Computed values

When a Ga atom (with a share of the trapped electrons; neighbours O at 1.89, 1.90 and 1.99 Å; nearest metal Zn at 2.58 Å; 1.32 Å from the defect) at an O vacancy (charge 0; the missing O was bonded to 2 Ga and 1 Zn; nearest metals Ga at 1.3 Å, Zn at 1.9 Å, Ga at 2.5 Å, Ga at 3.1 Å and Zn at 3.4 Å) in amorphous InGaZnO4 is calculated with r2SCAN (remark: not checked against measurements; a learned potential made the glass; with the core hole its sign may differ), the initial-state Ga 1s binding-energy shift (relative to its element's mean in the defect-free film) is -0.26 eV and the initial-state Ga 1s binding-energy shift (relative to the same atom without the defect) is -0.15 eV.